DFT results

According to PBEsol+SOC, BaRh₃Pb₂ (space group P6/mmm, #191) has a density of states within about 0.4 eV of the Fermi level of 0.509 states/eV per atom.
According to PET-OMat-S (machine-learned potential), PdAuNiSn2 (space group P3m1) has an elastic constant C44 of 16.27 GPa, a Poisson's ratio (Hill average) of 0.423, a longitudinal speed of sound in a polycrystal of 3.426 km/s, a transverse speed of sound in a polycrystal of 1.253 km/s and an elastic Debye temperature of 159.0 K.
According to HSE, LiYbAg₂SbP (space group P3̄m1, #164) ((2,2) superlattice) has a calculated band gap of 0.00 eV.
At the r²SCAN level, PdPtSi (space group P4/mmm, #123) ((2,2) superlattice) shows a bulk modulus of 200 GPa.
According to GGA-PBEsol, YbPdPtPb (space group P4/mmm, #123) ((2,2) superlattice) (remark: doubtful: two programs disagree under PBEsol) has a density of states within about 0.4 eV of the Fermi level of 0.441 states/eV per atom.
According to GGA-PBEsol, TiSiO4 (space group I41/amd) (remark: doubtful) has an electron effective mass of 3.41 m_e.
At the DFT-LDA level, Zr₂C (space group P3̄m1, #164) shows a density of states within about 0.4 eV of the Fermi level of 0.861 states/eV per atom.
According to GGA-PBEsol, YLu (space group P6̄m2, #187) ((1,1) superlattice) has a density of states within about 0.4 eV of the Fermi level of 1.567 states/eV per atom.
According to LAK, Cd₂Ti₄SiC (space group P2/m, #10) ((1,1) superlattice) (remark: doubtful: it includes the strain energy of another functional's geometry) has a formation energy of -0.26 eV/atom.
According to GGA-PBEsol, MnCu₂Ag₂ZnAl₂ (space group P4mm, #99) ((1,1) superlattice) has a density of 7.648 g/cm³, a mean distance to the nearest neighbour of 2.590 Å, a lattice constant a of 4.052 Å, a lattice constant c of 6.838 Å, a mean distance from Cu to its 12 nearest neighbours of 2.648 Å and a mean distance from Ag to its 12 nearest neighbours of 2.801 Å.
According to r²SCAN, NiPtSi (space group P4/nmm, #129) has a formation energy of -0.66 eV/atom.
According to r²SCAN, tetragonal BaO2 (space group I4/mmm) has an electron effective mass of 0.57 m_e.
At the MS-PBEl level, Os₂MnCoSn₈ (space group P422, #89) ((1,1) superlattice) (remark: doubtful: it includes the strain energy of another functional's geometry) shows a formation energy of -0.02 eV/atom.
At the HISS level, AgAuCu₂Co₂Sn₂ (space group Pmmm, #47) ((1,1) superlattice) shows a calculated band gap of 0.00 eV.
According to N12, InBiTeSe (space group R3m, #160) ((1,1) superlattice) has a formation energy of -0.26 eV/atom.
At the PBEsol+DMFT level, MnNbCo₄ (space group Pmma, #51) ((2,2) superlattice) shows a largest lasting moment of a d shell in the paramagnet of 3.570 μB and a largest instantaneous moment of a d shell of 3.729 μB.